Calculated properties

α-Al2O3 (#167), zinc–hydrogen complex (Zn_Al–H_i), charge +2, spin 1, about C1 symmetry, nucleus: Zn with 3 O at 1.86 to 1.89 Å, part of the defect, 3.12 Å from the atom with the most spin
functional: PBEsol on HSE06 geometries
eQV_zz/h (⁶⁷Zn): 44.9 MHz
Voronoi atomic spin population ρ: 0.004 electrons

gaseous Fe(iPr-amd), name: (N,N'-diisopropylacetamidinato)iron
functional: G0W0@ωB97X-D3(BJ)//ωB97X-D3(BJ)
remark: not checked against measurements; a ground state's spin is unsure
binding energy of occupied level 7, counted from the highest, with levels of like energy grouped: 10.7 eV
binding energy of occupied level 8, counted from the highest, with levels of like energy grouped: 11.1 eV
binding energy of occupied level 9, counted from the highest, with levels of like energy grouped: 11.3 eV
binding energy of occupied level 10, counted from the highest, with levels of like energy grouped: 11.7 eV
binding energy of occupied level 11, counted from the highest, with levels of like energy grouped: 12.1 eV
binding energy of occupied level 12, counted from the highest, with levels of like energy grouped: 12.5 eV

cubic intermetallic IrAl (#221), freestanding [100]-oriented nanowire, 2.44 nm in diameter,, 104 atoms per unit cell, composition Al52Ir52, T = 300 K, transport along the wire axis
functional: PBEsol on rescaled r²SCAN geometries
remark: not checked against measurements
ballistic conductance G_b: 30.6 G₀
Sharvin conductance per unit area: 0.509 ×10¹⁵ S/m²
specific ballistic conductance (G/A) divided by its bulk value: 1.49
relative conductivity σ/σ_bulk (constant-τ approximation, same τ for both): 1.14

reaction Cu(hfac)2* → Cu(hfac)* + hfac* on Al-terminated θ-CuAl2(001) precovered with 21.9 Cu per nm², 1.83 nm² cell, hfac: hexafluoroacetylacetonate
functional: r²SCAN+rVV10//rev-vdW-DF2
remark: the same calculation in rev-vdW-DF2 missed its lab check on clean surfaces' barriers; the surface itself rearranges; counts from the reactant's rearranged layer; the layer is metastable; only an estimate, as no saddle converged; it binds differently on the clean surface
transition-state destabilization relative to the clean surface, both energies referenced to the gas (positive = less stable): 2.04 eV

normal Hf-O bond near the amorphous HfO2/amorphous SiO2 interface (model 2), 0.9 Å into the amorphous HfO2 from interface 1, total charge 0, reaction: among the atoms of Hf-O + H2, a step that breaks Hf-O and H-H and forms Hf-O, Hf-H, Hf-O and O-H
functional: HISS
remark: one path at one site in one model; may include a change elsewhere in the stack; the end differs between HSE06 and r2SCAN; not checked against measurements
energy change of the reaction (products minus reactants): 0.02 eV

reaction CH3NC(CH3)O* + O* → CH3C(O)NCH2* + OH* on the Co(0001) surface
functional: r²SCAN+rVV10//rev-vdW-DF2
remark: not checked against measurements
energy of reaction with all species adsorbed separately: 0.33 eV

monoclinic Al7BN8 (#8), boron-site calcium, chemically ordered alloy, elemental reservoirs (Δμ_i = 0 for all species)
functional: r²SCAN with HSE06 band edges
remark: not converged with the cell's size; not checked against measurements
defect formation energy with E_F halfway between the VBM and CBM: -0.82 eV
defect charge state q (E_F at midgap): -1 e

cubic C (#227), substitutional niobium atom, charge 0, spin 1/2, about D2d symmetry, nucleus: C with 3 C at 1.49 to 1.50 Å and 1 Nb at 1.89 Å, 1.89 Å from the atom with the most spin, mean of 4 alike
functional: HSE06
smallest-magnitude principal component of the carbon-13 HFC tensor: -11.8 MHz
principal ¹³C hyperfine coupling constant of intermediate magnitude: -12.0 MHz
¹³C hyperfine tensor eigenvalue with the largest absolute value: -13.9 MHz
core spin-polarisation contribution to the ¹³C Fermi contact term: 2.55 MHz